First-principles data

crystal; space group; system; functional; remark; result; experiment
Ruddlesden–Popper NaLaTiO4; -; -; an optimally tuned hybrid with spin-orbit coupling; -; calculated E_g 4.82 eV; -
Pt6Pb2P; #139; -; r²SCAN; -; "crystallographic density D_x 16.60 g/cm^3; decomposition energy ΔE_d (compound minus competing phases) 23 meV atom⁻¹; cohesive energy E_c 5.08 eV/atom; DOS(E_F) 0.34 per eV per atom"; -
Cs2Ru3Rh3As5; #44; -; r2SCAN+rVV10; -; formation energy from the elements -0.50 eV/atom; -
ReAlSi; I4mm; -; r²SCAN; -; calculated E_g 0.43 eV; -
Pt4AuInP; #123; -; r²SCAN; -; net spin moment 0.00 μB per atom; -
Ac3SbSe3; Cc; -; an optimally tuned hybrid (PBE-based, with a spin-orbit correction); -; min. direct gap minus E_g (optimally tuned hybrid DFT) 0.00 eV; -
Ca6SnSbO2; #225; -; r²SCAN; -; net spin moment 0.00 μB per atom; -
SrAl4; #139; -; r²SCAN; -; "crystallographic density D_x 2.92 g/cm^3; cohesive energy E_c 3.49 eV/atom; DOS(E_F) 0.247 per eV per atom"; density = 2.948 g/cm³ (X-ray density)
antimony-doped ZnTe (10^20.2 cm⁻³) codoped with chlorine (10^17 cm⁻³) and grown at T = 400 °C with anion share 0.3; -; -; VASP (PBEsol); in holes, at the solubility limit; log₁₀(doping limit/cm⁻³) 17.75; -
Nb4VSn2Ge; #140; -; r²SCAN; -; "crystallographic density D_x 8.52 g/cm^3; decomposition energy ΔE_d (compound minus competing phases) 8 meV atom⁻¹; cohesive energy E_c 5.42 eV/atom; DOS(E_F) 0.38 per eV per atom"; -
Ag3Hg3Sn4O12; P-62m; -; r²SCAN; -; average volume per atom 15.8 Å3/atom; -
CuScO2:Mg (N_Mg = 10^20.3 cm⁻³, T_growth = 1100 °C, anion share = 0.5, Cu share = 1); -; -; VASP (PBEsol with hybrid band edges); -; "base-10 logarithm of the hole concentration per cm³ 18.64; decimal logarithm of the solubility in atoms per cubic centimetre 20.64; chemical potential excess over saturation -0.174 eV"; -
BaSrIr4(2 1 0) surface; #216; -; GGA-PBE; -; surface energy γ 1.01 J/m^2; -
SiO2: α-quartz with 1 B, 1 Na and 1 H added, and 1 O removed, in charge state +2, structure 3ea1fd; -; -; r²SCAN; -; net change in energy since the start -0.30 eV; -
Ba2Sc3Rh9; Immm; (001) surface; r²SCAN; -; work function Φ 1.84 eV; -
RuPtAl2(1 1 1) surface; #123; -; the study of a molecule's splitting in DFT (r2SCAN, on a path from the gas that only a learned potential relaxed); on (111); energy barrier for dissociating gaseous H2 on the surface (r²SCAN) 0.00 eV; -